{"compound": "Si2Ta(001) slab", "space_group": "No. 139", "system": "thickness t = 12.3 Å", "method": "BLYP", "remark": "doubtful: it includes the strain energy of another functional's geometry", "γ_surf [J/m^2]": 1.25}
{"compound": "alpha-quartz O2Si(0001) slab", "space_group": "No. 154", "system": "thickness t = 5.5 Å", "observed": "O2Si (quartz, P3121): mean surface energy 0.78 J/m² (powder)", "method": "BKS (force field)", "γ_surf [J/m^2]": 3.59}
{"compound": "CuMgSb2Sr(11-20) slab", "space_group": "No. 156", "system": "thickness t = 4.4 Å", "method": "DFT-PBEsol", "γ_surf [J/m^2]": 0.56}
{"compound": "rutile O2Ti(001) slab", "space_group": "No. 136", "system": "thickness t = 4.4 Å", "observed": "O2Ti (rutile, P42/mnm): mean surface energy 2.2 J/m² (anhydrous surface)", "method": "PW91", "γ_surf [J/m^2]": 1.98}